Calculated properties

We ran revPBE on a neutral H interstitial in LaAu2 (space group Imma) (24-atom cell) and found that its density of states within about 0.4 eV of the Fermi level is 0.687 states/eV per atom.
When iridium at the platinum position (site 4 of 4) in orthorhombic Ni7Pt5Fe4 (space group Cmm2) (10% Ir) is calculated with vdW-DF-cx, the density of states within about 0.4 eV of the Fermi level is 0.955 states/eV per atom, the spin polarisation near the Fermi level is -42.20 %, the net spin moment of the cell is 37.84 μB and the largest spin moment on one atom is 3.068 μB.
When rhombohedral CoCdO2(10-10) (space group R-3m) (5.3 Å film) is calculated with DFT (PBEsol), the mean distance to the nearest neighbour is 1.993 Å, the distance between the film's outermost nuclei is 4.852 Å and the shortest distance between two atoms is 1.895 Å.
When a neutral vacancy on the germanium sublattice (4-fold site) in rhombohedral ordered Ge1.5Si1.5N4 (space group R-3m) (28-atom cell) is calculated with DFT (PBE) (remark: doubtful), the net spin moment of the cell is 0.112 μB and the largest spin moment on one atom is 0.035 μB.
We ran DFT-LDA on a (11-20) slab of rhombohedral AgCoO2 (silver cobalt oxide) (space group R-3m) (5.7 Å film) and found that its electron affinity is 4.77 eV.
We ran HSE06@PBE on hexagonal cadmium selenide(10-10) (3.7 Å film) and found that its calculated smallest direct gap is 2.543 eV. As measured, bulk CdSe (P63mc) has a band gap of 1.7 eV (300 K).
When trigonal MoW3Se4Te4 (space group P3m1) is calculated with HSE06@PBE, the calculated widest gap near the Fermi level is 0.809 eV and the calculated gap between filled and empty levels is 0.809 eV.
We ran r2SCAN meta-GGA on a (110) slab of Ni (nickel) (18.4 Å film) (remark: doubtful: it includes the strain energy of another functional's geometry) and found that its surface energy is 2.56 J/m². In experiments on Ni (Fm-3m), the mean surface energy is 1.73 J/m².